First-principles data

Hg2SiSe3S (P1) / LMBJ / electron band mass: 0.23 m_0
Li2AcAlTeSe2S (P1) / mBJ (remark: doubtful) / electron band mass: 0.90 m_0
NaAlHfO4 (I-4) / r²SCAN / electron band mass: 0.54 m_0
ordered Rb0.75Na0.25I2 (Cm) / r²SCAN (remark: doubtful) / electron band mass: 0.65 m_0
AgZn2AlS4 (I-42m) / r²SCAN+D3(BJ) / electron band mass: 0.22 m_0
In2Ga2S3Te (P3m1) / HLE17 / electron band mass: 0.25 m_0
magnesium wolframate (C2/c) / rVV10 / electron band mass: 2.19 m_0
MgCd4S5 (R3m) / GGA-PBEsol / electron band mass: 0.14 m_0
LaGaSe2 (Pmc21) / HISS / electron band mass: 0.47 m_0
YTeBr (P4/nmm) / DFT-LDA / electron band mass: 0.42 m_0
Hg3PbS3Te (Pmn21) / GGA-PBEsol / electron band mass: 0.29 m_0
Rb2AuLiSe2 (C2/m) / GGA-PBEsol / electron band mass: 0.39 m_0
BeMg3SeS3 (Cm) / PBEsol+D3(BJ) / electron band mass: 0.25 m_0
BeHg3S4 (P-43m) / GGA-PBEsol / electron band mass: 0.08 m_0
YInF6 (Fm-3m) / GGA-PBEsol / electron band mass: 0.66 m_0
B5NAs4 (Imm2) / HSE / electron band mass: 0.34 m_0
MgCd2SeSTe (Cm) / WC / electron band mass: 0.11 m_0
AgGeNO (Pmc21) / r²SCAN / electron band mass: 0.40 m_0
YLuF2Cl4 (C2) / rev-vdW-DF2 (remark: doubtful) / electron band mass: 1.76 m_0
CdAgGaSe2S (P1) / r²SCAN+SOC / electron band mass: 0.10 m_0
InGaAlAs3 (Cc) / DFT-LDA / electron band mass: 0.04 m_0
Ag2Ga2SeTe3 (C2) / GGA-PBEsol (remark: doubtful: the gap is so narrow that the bands may be inverted) / electron band mass: 0.04 m_0
ZnHfO3 (R-3) / OFR2 / electron band mass: 0.40 m_0
Ba2SnS3 (P-3m1) / GGA-PBEsol / electron band mass: 0.35 m_0